DFT results

Task: estimate the PBEsol result for the (101) tetragonal RuRh₄Al₅ surface (P4/mmm) (t_film = 5.8 Å).
Answer: DOS near E_F (about ±0.2 eV) 0.633 states/eV per atom

Q: What does PET-MAD-S 1.6 (machine-learned potential) give for Cs2SnCl4Br2 (I4/mmm)?
A: The mean atomic volume is 33.4 Å³/atom.

Task: estimate the PBEsol result for ZrGe3O8 (P2).
Answer: Debye temperature derived from elastic moduli 551.5 K

Task: estimate the r²SCAN result for a thin film exposing the (110) face of SrCaAg₂ (slab thickness of about 11 Å).
Answer: work function 2.61 eV